TaGeP (P4/nmm) / HSE06 / bulk modulus 179 GPa
intermetallic Sc3Ir2In (P4/mmm) / HSE06 / bulk modulus 120 GPa